Computed values

compound & system & method & remark & minimum bond distance r_min(Al–N) [Å] & length of the longest aluminum–nitrogen bond [Å] & d(Al–Al) to the adsorbate [Å] \\
\hline
AlN(10-10) (clean surface) & surface Al atom (bonded to 4 N, and to Al of the adsorbate; 1.1 Å below the adsorbate-free surface's top heavy atom) beside intact adsorbed AlCl3, 1.08 nm⁻² coverage & r2SCAN+rVV10 & at best metastable, as a reacted form is lower & 1.80 & 1.88 & 2.44 \\